Calculated properties

formula & symmetry & system & theory & remark & result \\
\hline
Si(111), with one H on each top Si atom & - & etch step (*Si)3Si• + SF6(g) → (*Si)3SiF + SF5(g) (the dangling bond taking F from SF6), 1.15 nm² cell & RPBE//r²SCAN+rVV10 & not checked against measurements & adsorption energy E_ads before reaction (negative = exothermic) 0.10 eV; ΔE_rxn with reactants and products at infinite separation -1.76 eV; energy of reaction from infinitely separated reactants to surface-bound products prior to desorption -1.75 eV; desorption energy E_des of the volatile product -0.01 eV \\
Cu & Fm-3m & in uniaxial strain normal to (110), lateral lattice held & r2SCAN meta-GGA & - & length of the most stretched Cu–Cu bond at 0% tensile strain 2.527 Å; length of the most stretched Cu–Cu bond at 1.2% tensile strain 2.557 Å; length of the most stretched Cu–Cu bond at 3% tensile strain 2.603 Å; length of the most stretched Cu–Cu bond at 6% tensile strain 2.678 Å; length of the most stretched Cu–Cu bond at 9% tensile strain 2.754 Å; length of the most stretched Cu–Cu bond at 12% tensile strain 2.830 Å \\
amorphous In-Ga-Zn-O (In:Ga:Zn = 1:1:4) & - & Zn atom (with a share of the trapped electrons; neighbours O at 1.97, 2.02 and 2.14 Å; nearest metal Zn at 2.55 Å; 1.67 Å from the defect) at an O vacancy (charge 0; the missing O was bonded to 4 Zn; nearest metals Zn at 1.7 Å, Zn at 1.9 Å, Zn at 1.9 Å, Zn at 3.0 Å and In at 3.4 Å) & LAK ΔSCF on r²SCAN geometries & not checked against measurements; a learned potential made the glass & Zn 2p core-level binding energy shift relative to the Zn average in the defect-free film 0.07 eV \\
V_O near the a-Al2O3/a-SiO2 interface & - & a-Al2O3 side, 5.2 Å from interface 1, site with 4 Al nearest neighbors & HSE06 hybrid DFT & one site in one model; not converged with the cell's size; this method missed its lab check & spacing of the (q/q−1) and (q+1/q) charge transition levels, U_eff = ε(q/q−1) − ε(q+1/q), at q = -1 -0.57 eV \\
the reaction Si2Cl6* → 2 SiCl3* on Si-terminated Mo5Si3(110) & - & - & rev-vdW-DF2 & this method missed its lab check; the path may rise further; a lower path, on which other bonds change too, may exist; only an estimate, as no saddle converged & energy barrier for the surface reaction from the adsorbed initial state 0.62 eV; E_TS relative to the gas-phase reactant 0.10 eV \\
free-standing (001) slab of polar orthorhombic (Pca21) HfO2 with 6 cation layers & - & polar axis along c, 1×2 supercell (52 Å²) with 2 OH⁻ adsorbed on the positive surface and 2 H⁺ on the negative surface, 2 Sm substituting for Hf and 1 oxygen vacancy, dopants in the outermost cation layer of the negative polar surface & LDA on r²SCAN+rVV10 geometries & not checked against measurements & solution energy (taking up bixbyite Sm2O3 and giving off monoclinic HfO2) -0.542 eV per Sm \\
amorphous In-Ga-Zn-O (In:Ga:Zn = 3:1:2) & - & In atom (bonded to 5 O and 1 H; to 6 O without the defect; 1.95 Å from the defect) at an O vacancy holding one H (charge +1; as H on metal; the missing O was bonded to 2 In and 2 Zn; nearest metals Zn at 1.9 Å, In at 2.1 Å, In at 2.9 Å, Zn at 3.1 Å and Ga at 3.1 Å) & HSE06 on r²SCAN geometries & such values missed their lab check, which had only other elements; a learned potential made the glass & C_Q (e²qQ/h) of ¹¹⁵In -180 MHz \\
gas-phase dissociative attachment (e + Sc(NH2)2 → NH2⁻ + Sc(NH2)) & - & - & r²SCAN-D4//ωB97X-D3(BJ) & not checked against measurements & thermodynamic energy threshold E_thr at 0 K 3.38 eV \\
yttrium substituted on the hafnium site at the 180° domain wall on (010) in ferroelectric Pca2_1 Hf0.5Zr0.5O2 & - & tetragonal pattern unchanged across the wall, polar layers unshifted, cations ordered in alternating planes ⊥ c, charge q = -1, defect position (0, 0, 0) in nonpolar parent-cell coordinates, wall area 53 Å²/defect, non-crossing wall motion (each O stays in its own cation tetrahedron) & HSE06 on r²SCAN+rVV10 geometries & not checked against measurements; uncorrected for its images' field, which can attract the wall & maximum cumulative energy rise as the domain wall passes the defect, easier direction 0.281 eV; maximum cumulative energy rise as the domain wall passes the defect, harder direction 0.362 eV \\
freestanding GaN thin film with (11-20) orientation and 10 cation layers derived from the wurtzite structure (P63mc) & - & surface loading of 1 HCl for every 29 Å² of each face & r²SCAN+rVV10 & not checked against measurements & ⟨d(Cl–cation)⟩ for surface Cl bound to 1 cation 2.19 Å; mean net atomic charge from Bader analysis for surface chlorine bound to 1 cation -0.63 e; average surface M–N_3c bond length 1.85 Å; average Bader charge of 3-fold coordinated surface N -1.53 e; mean metal–ligand bond length of surface NH species attached to 3 metal centres 1.94 Å; average Bader charge of surface NH bonded to 3 cations -1.04 e \\
perovskite cell of 4 SrTiO3 units with 1 of its titanium atoms replaced by zirconium & - & P1 phase in a (110) film epitaxially constrained to the SrRuO3 lattice, referred to pseudocubic axes a ≤ b & DFT-LDA & not checked against measurements; for one orientation of the dopants & cell parameter a 3.894 Å; b lattice parameter 3.911 Å; lattice parameter c 3.864 Å; volume per f.u. 58.84 Å³; mean bridging-anion bond angle between neighbouring octahedra 164.2 deg; max. cell-angle deviation from 90° 1.1 deg \\
lone Ag atom on unsupported monolayer 1H-MoS2 with one S vacancy on the upper face, under 2% in-plane biaxial tension & - & - & HSE06+rVV10 on r²SCAN+rVV10 geometries & the same calculation in r2SCAN+rVV10 missed its lab check & E_sheet + E_free atom − E_sheet+atom at the most stable site 2.92 eV; ΔE_TS for atom permeation, referenced to the gas-phase atom 1.74 eV; relative energy of the deepest site (zero: adatom on pristine sheet) -2.06 eV; transition-state energy of through-layer migration, adatom on the pristine layer as reference 2.60 eV \\
amorphous ternary oxide containing indium and gallium in a mole ratio of 1 to 5 & - & O atom (bonded to 1 In and 2 Ga at 1.84 to 2.09 Å), defect-free, melt-quenched sample 1 & r²SCAN with semicore states & such values missed their lab check; a learned potential made the glass & ¹⁷O QCC (C_Q) 5.11 MHz \\
beta-Si3N4 & P63/m & Cr dopant on a Si site, charge 0, spin 1, about Cs symmetry, nucleus: Si with 4 N at 1.71 to 1.74 Å, 2.94 Å from the atom with the most spin, mean of 4 alike & HSE06 hybrid DFT & - & spin-up minus spin-down electron count in the atom's Voronoi cell 0.007 electrons; l = 0 projected spin population in the atom's PAW sphere 0.002 electrons; net p-electron spin within the atom's projector augmented-wave sphere 0.004 electrons; d contribution to the site's PAW-sphere spin magnetisation 0.002 electrons \\
first transition state in the aqueous cleavage of the Si-H bond of Si(AsH2)(SiH3)(OH)-H (a cluster model of silicon with arsenic) by HF & - & 3 further explicit waters, etchant at 1 mol/L, associative path; at this point: Si-F forms and H transfer & B3LYP-D4/C-PCM & - & Si–H(leaving group) distance 1.481 Å; imaginary frequency magnitude 165 1/cm; length of the partially formed Si-F bond 2.174 Å; ∠(incoming group···central atom–leaving group) 79 deg \\
gas-phase dissociative electron attachment e⁻ + SiH2(py) → SiH(py)⁻ + H & - & py: pyridine & PBE0-D3(BJ)//ωB97X-D3(BJ) & not checked against measurements & thermodynamic energy threshold E_thr at 0 K 2.06 eV \\
solid Mo(C4H7)(C5H5)(CO)2 (C4H7 has SMILES C=C([CH2-])C) & - & molecular crystal, space group P21/c, Z = 4 in the primitive cell, hypothetical structure based on the Cr analogue & PBE0-D4//rev-vdW-DF2 & the same calculation in rev-vdW-DF2 missed its lab check on differences between like compounds & ΔE_sub (static, no vibrations) 91.8 kJ/mol; subl. enthalpy (298 K, ΔE_static − 2RT approximation) 86.8 kJ/mol; D4 dispersion correction to the static sublimation energy 86.3 kJ/mol \\
gas-phase reaction MoO2Br2 + Si(NH2)4 → MoO(OSi(NH2)3)(NH2)Br2 & - & second reactant: a molecular model of an amino group; surface modeled: silicon nitride & PW6B95-D3(BJ)//ωB97X-D3(BJ) (ωB97X-V for some structures) & not checked against measurements; another of the model's groups binds in the highest saddle, which may lie too low & activation enthalpy ΔH‡ at 298 K for the singlet pathway from isolated reactants -21.2 kJ/mol \\
amorphous InGaZnO4 (cooled at 270 K/ps) & - & In atom (bonded to 6 O; to 5 O without the defect; 3.28 Å from the defect) at interstitial H (charge -1; as a hydroxyl; nearest metals Zn at 2.6 Å, Zn at 2.7 Å, Zn at 2.8 Å, In at 2.9 Å and In at 3.3 Å) & r2SCAN meta-GGA & such values missed their lab check, which had only other elements; a learned potential made the glass; metals trap two of the electrons, and in HSE06 such forms are almost never as stable as charge +1; includes a lasting rearrangement of the glass & C_Q (e²qQ/h) of ¹¹⁵In 165 MHz; quadrupole asymmetry parameter η 0.84 \\
interstitial Pb impurity in hydrogenated silicon carbonitride dielectric (amorphous SiCN:H, [H] = 39 at.%) & - & E_F = E_g/2 above the VBM & HSE06 on r²SCAN geometries & not checked against measurements; the glass is a bond-switching model; no lower charge was tried & charge state with the lowest formation energy 0.00 e \\
HF attack on a SiH(OH)2-GeH3 cluster representing SiGe with Si–Ge bond rupture in aqueous medium & - & with 3 extra explicit water molecules and 1 M etchant, via an associative route & ωB97M-V/SMD//B3LYP-D4 & this method missed its lab check; the change with temperature is unreliable; ωB97M-V's barriers for Ge and SiGe are far above those from measured etch rates & effective activation Gibbs energy at 80 °C (maximum rise above the lowest preceding minimum, reactants included) 63.5 kJ/mol; log₁₀(k_TST/s⁻¹) per bond (80 °C, [etchant] = 1 M) 3.5 \\
reaction Sc(Me-amd)3* → Sc(CH3NC(CH3)NCH2)(Me-amd)2* + H* on Al/Sc-terminated Al3Sc(111) & - & Me-amd: N,N'-dimethylacetamidinate & rev-vdW-DF2 & this method puts whole depositions too far uphill & reaction energy for separately adsorbed reactants and products -0.12 eV \\
CaZn11 & I41/amd & crystal structure from r2SCAN & LAK & - & a-axis ρ₀λ figure of merit in the constant-mean-free-path approximation 22.0 ×10⁻¹⁶ Ω m²; (ρ₀λ)_c, constant mean free path 26.8 ×10⁻¹⁶ Ω m²; product of bulk resistivity and electron mean free path ρ_0λ (constant λ, conductivity averaged over directions) 23.4 ×10⁻¹⁶ Ω m² \\
reaction Co(Me-amd)2* → Co(Me-amd)* + Me-amd* on Si-terminated CoSi2(111) & - & Me-amd: N,N'-dimethylacetamidinate & harmonic transition-state theory on r²SCAN+rVV10//rev-vdW-DF2 & the same calculation in rev-vdW-DF2 missed its lab check on barriers; may be bound too weakly, as this method favours another spin; no saddle, as the path falls straight to the products & log10 k_fwd (s⁻¹) at 200 °C 12.0; log10 k_fwd (s⁻¹) at 300 °C 11.9; log10 k_fwd (s⁻¹) at 400 °C 11.9; common logarithm of the rate constant of the back reaction in s⁻¹ per site, at 300 °C and unit coverages 1.4; base-10 logarithm of the reactive sticking coefficient at 300 °C 0.0 \\
SiF2/TiN(100), clean surface & - & molecular adsorption, coverage 0.86 nm⁻² & r²SCAN+rVV10 & - & min. d(F–Ti), adsorbate F to surface Ti 2.19 Å; min. d(Si–N), adsorbate Si to surface N 1.80 Å; largest Si-F bond length change upon adsorption 0.120 Å \\
rhombohedral LaAlO3 & - & Sn dopant on a La site & r2SCAN meta-GGA & - & Bader charge on Sn for defect charge state q = +1 2.42 e; Bader charge on Sn for defect charge state q = -1 1.44 e \\
aqueous cleavage of the Si-O bond of Si(OH)3-OAs(OH)2 (a cluster model of arsenic-doped oxide) by HF with H3O⁺ & - & associative mechanism, 3 additional explicit waters, preformed etchant complex at 1 mol/L & r²SCAN-D4/SMD//B3LYP-D4 & this method missed its lab check; the change with temperature is unreliable & base-10 logarithm of the per-bond Eyring rate in s⁻¹ at 80 °C and a pre-associated etchant concentration of 1 mol L⁻¹ 4.4 \\
gas-phase dissociative electron attachment e⁻ + TiEtCl3 → TiCl3⁻ + C2H5 & - & - & CCSD(T)//ωB97X-D3(BJ) & not checked against measurements; a large triples correction & thermodynamic energy threshold E_thr at 0 K 0.35 eV \\
amorphous ternary oxide containing indium and zinc in a mole ratio of 1 to 3 & - & O atom (bonded to 1 In and 3 Zn; 3.54 Å from the defect) at an O vacancy (charge +2; the missing O was bonded to 3 In and 1 Zn; nearest metals In at 2.0 Å, In at 2.2 Å, In at 2.6 Å, Zn at 2.8 Å and Zn at 2.9 Å) & r2SCAN meta-GGA & such values missed their lab check; a learned potential made the glass; includes a lasting rearrangement of the glass & ¹⁷O QCC (C_Q) 2.50 MHz; quadrupole asymmetry parameter η 0.58 \\
the aqueous cleavage of the Al-O bond of Al(OH)2(H2O)-OAl(OH)2(H2O) (a cluster model of Al2O3) by H2O2 (keeping its O-O bond) & - & 3 further explicit waters, etchant at 1 mol/L, a path on which the metal first binds the new group & LC-ωPBE-D3(BJ)/SMD//B3LYP-D4 & this method missed its lab check; includes the metal's uptake of water; the metal may hold too few waters; forms with a further bridge, which can be much lower, were left out & Gibbs free energy of the reactant complex relative to the separated reactants at 25 °C -2.5 kJ/mol; G(TS1) − G(separated reactants) for Al–O formation at 25 °C 2.4 kJ/mol; free-energy difference at 25 °C (first intermediate, with the bond intact and a non-water entering group attached to the metal, minus separated reactants) -1.7 kJ/mol; ΔG of TS2 vs. separated reactants (H transfer, 25 °C) 20.2 kJ/mol; ΔG of the second intermediate vs. separated reactants (bond intact, new ligand other than H2O on the metal, 25 °C) 10.0 kJ/mol; G_rel of the 3rd TS (Al-O bond-breaking step, T = 25 °C, zero at isolated reactants) 52.8 kJ/mol \\
gallium dangling bond back-bonded to three nitrogen atoms near the interface of SiO2 with the (1-100) surface of GaN & - & 0.7 Å into the GaN from interface 2, total charge 0, reaction: Ga• + H2 → Ga-H + H & HISS & one path at one site in one model; not checked against measurements & total-energy change from initial to final state 1.08 eV \\
clean (001) surface of C54-TiSi2 & - & reaction Ru(EtCp)(NC4H4) → C11H12NRu* + H* (by C-H scission; Ru(EtCp)(NC4H4) = (ethylcyclopentadienyl)(pyrrolyl)ruthenium), 1.57 nm² periodic slab, gas held at 10 Pa & transition-state theory on r²SCAN+rVV10 & this method missed its lab check on sticking probabilities; the slab has a lower form & log10 of the reactive sticking probability at 250 °C 0.0 \\